| Compound | Space group | Theory | Result | expt. |
|---|---|---|---|---|
| Ag2CdSiTe4 | I-42m | r2SCAN+rVV10 with independent particles and HSE06's gap, at long wavelengths | long-wavelength birefringence in the independent-particle approximation 0.065; n(0) (IPA) 2.96 | - |
| AsSbTe3 | C2/m | an independent-particle absorption spectrum (r2SCAN+rVV10, shifted to G0W0's gap) | long-wavelength birefringence in the independent-particle approximation 1.569; polarization-dependent absorption edge shift 0.13 eV; n(0) (IPA) 5.90; ε∞ (IPA) 34.81; maximum theoretical power conversion efficiency (PCE) of a solar absorber layer 100 nm thick 9.4 %; theoretical optical absorption edge minus bandgap 0.12 eV | - |
| Cu2MgSeSiTe3 | Cm | r2SCAN with independent particles and HSE06's gap, at long wavelengths | long-wavelength birefringence in the independent-particle approximation 0.143; n(0) (IPA) 2.86 | - |
| Li4Mo3O8 | C2 | r2SCAN+U with independent particles and r2SCAN+U's gap, at long wavelengths | long-wavelength birefringence in the independent-particle approximation 0.290; n(0) (IPA) 2.21 | - |
| ordered CuGaTe1.5S0.5 | Fmm2 | r2SCAN with independent particles and HSE06's gap, at long wavelengths | long-wavelength birefringence in the independent-particle approximation 0.181; n(0) (IPA) 3.16 | - |
| ordered In0.25Ga0.75N | Pmn2_1 | r2SCAN with independent particles and G0W0's gap, at long wavelengths | long-wavelength birefringence in the independent-particle approximation 0.024; n(0) (IPA) 2.29 | - |
| magnesium tungsten oxide (Mg4W2O9) | C2/c | r2SCAN+U with independent particles and r2SCAN+U's gap, at long wavelengths | long-wavelength birefringence in the independent-particle approximation 0.044; n(0) (IPA) 2.06 | - |
| NiAsO3 | P1 | r2SCAN+U with independent particles and r2SCAN+U's gap, at long wavelengths | long-wavelength birefringence in the independent-particle approximation 0.059; n(0) (IPA) 2.04 | - |
| stannite-type CuGaSe4Zn2 | - | an independent-particle absorption spectrum (r2SCAN, shifted to HSE06's gap) | long-wavelength birefringence in the independent-particle approximation 0.026; polarization-dependent absorption edge shift 0.07 eV; n(0) (IPA) 2.62; ε∞ (IPA) 6.86; theoretical optical absorption edge minus bandgap 0.08 eV | - |
| Ga2GeN4Zn | Pmn2_1 | r2SCAN with independent particles and HSE06's gap, at long wavelengths | long-wavelength birefringence in the independent-particle approximation 0.021; n(0) (IPA) 2.21 | - |
| cesium oxide (CsO3) | P2_1/c | r2SCAN+U with independent particles and r2SCAN+U's gap, at long wavelengths | long-wavelength birefringence in the independent-particle approximation 0.350; n(0) (IPA) 1.71 | - |
| YInSe2 | R-3m | an independent-particle absorption spectrum (r2SCAN, shifted to HSE06's gap) | long-wavelength birefringence in the independent-particle approximation 0.166; polarization-dependent absorption edge shift 0.07 eV; n(0) (IPA) 2.88; ε∞ (IPA) 8.27; theoretical optical absorption edge minus bandgap 1.02 eV | - |
| Mg3ZnTe4 | P-43m | r2SCAN with independent particles and G0W0's gap, at long wavelengths | long-wavelength birefringence in the independent-particle approximation 0.000; n(0) (IPA) 2.26 | - |
| Mg2RuH6 | Fm-3m | r2SCAN with independent particles and HSE06's gap, at long wavelengths | long-wavelength birefringence in the independent-particle approximation 0.000; n(0) (IPA) 2.18 | - |
| tetradymite-type Sb2SeTe2 | - | an independent-particle absorption spectrum (r2SCAN+rVV10, shifted to G0W0's gap) | long-wavelength birefringence in the independent-particle approximation 0.547; polarization-dependent absorption edge shift 0.06 eV; n(0) (IPA) 5.36; ε∞ (IPA) 28.75; maximum theoretical power conversion efficiency (PCE) of a solar absorber layer 100 nm thick 6.1 %; theoretical optical absorption edge minus bandgap 0.36 eV | - |
| Mg3ReH7 | P63/mmc | r2SCAN with independent particles and HSE06's gap, at long wavelengths | long-wavelength birefringence in the independent-particle approximation 0.034; n(0) (IPA) 2.16 | - |
| strontium titanium oxide (SrTiO3) | Amm2 | r2SCAN with independent particles and HSE06's gap, at long wavelengths | long-wavelength birefringence in the independent-particle approximation 0.015; n(0) (IPA) 2.21 | SrTiO3 (cubic, Pm-3m): refractive index 2.41 (mean index); SrTiO3 (phase not stated): size of the birefringence 0.001 (single crystal, 99% 18O-substituted, ferroelectric, approximate low-temperature maximum, zero field, rotating analyzer) |
| CuC2N3 | Cmcm | r2SCAN with independent particles and HSE06's gap, at long wavelengths | long-wavelength birefringence in the independent-particle approximation 0.898; n(0) (IPA) 2.02 | - |
| O25PTa9 | I-4 | r2SCAN with independent particles and HSE06's gap, at long wavelengths | long-wavelength birefringence in the independent-particle approximation 0.048; n(0) (IPA) 2.04 | - |
| tetragonal AgGaS2 | - | r2SCAN+rVV10 with independent particles and HSE06's gap, at long wavelengths | long-wavelength birefringence in the independent-particle approximation 0.059; n(0) (IPA) 2.44 | size of the birefringence 0.054 (ne < no), refractive index 2.4 (chalcopyrite, mid-infrared) |
| CrLaOSe2 | Pnma | an independent-particle absorption spectrum (r2SCAN, shifted to HSE06's gap) | long-wavelength birefringence in the independent-particle approximation 0.392; polarization-dependent absorption edge shift 0.25 eV; n(0) (IPA) 2.97; ε∞ (IPA) 8.82; maximum theoretical power conversion efficiency (PCE) of a solar absorber layer 50 nm thick 13.7 %; theoretical optical absorption edge minus bandgap 0.48 eV | - |
| Cu3S3TaTe | R3m | r2SCAN+rVV10 with independent particles and HSE06's gap, at long wavelengths | long-wavelength birefringence in the independent-particle approximation 0.094; n(0) (IPA) 2.65 | - |
| antipovite (Cu5O10P2) | - | r2SCAN+U with independent particles and r2SCAN+U's gap, at long wavelengths | long-wavelength birefringence in the independent-particle approximation 0.161; n(0) (IPA) 2.03 | - |
| indium gallium nitride (InGa2N3) | Cmc2_1 | r2SCAN with independent particles and G0W0's gap, at long wavelengths | long-wavelength birefringence in the independent-particle approximation 0.018; n(0) (IPA) 2.33 | - |
| YInO3 | P63cm | r2SCAN+rVV10 with independent particles and HSE06's gap, at long wavelengths | long-wavelength birefringence in the independent-particle approximation 0.012; n(0) (IPA) 1.95 | - |
| AsSb3Te6 | R3m | r2SCAN+D4 with independent particles and HSE06's gap, at long wavelengths | long-wavelength birefringence in the independent-particle approximation 0.728; n(0) (IPA) 6.41 | - |
| double perovskite AlO6Sr2Ta | - | r2SCAN with independent particles and HSE06's gap, at long wavelengths | long-wavelength birefringence in the independent-particle approximation 0.000; n(0) (IPA) 1.97 | - |
| double perovskite Ca2MnO6W | - | r2SCAN+U with independent particles and r2SCAN+U's gap, at long wavelengths | long-wavelength birefringence in the independent-particle approximation 0.031; n(0) (IPA) 2.24 | - |
| dolomite-type B2O6SnSr | R-3 | r2SCAN with independent particles and HSE06's gap, at long wavelengths | long-wavelength birefringence in the independent-particle approximation 0.065; n(0) (IPA) 1.70 | - |
| LiN3Si2 | Cmc2_1 | r2SCAN with independent particles and G0W0's gap, at long wavelengths | long-wavelength birefringence in the independent-particle approximation 0.023; n(0) (IPA) 1.91 | - |
| Ag2CdSiTe3S | Cm | r2SCAN with independent particles and HSE06's gap, at long wavelengths | long-wavelength birefringence in the independent-particle approximation 0.134; n(0) (IPA) 2.81 | - |
| B4C | Cm | r2SCAN+rVV10 with independent particles and HSE06's gap, at long wavelengths | long-wavelength birefringence in the independent-particle approximation 0.051; n(0) (IPA) 2.58 | B4C (R-3m): refractive index 3.19 (at 18500 nm) |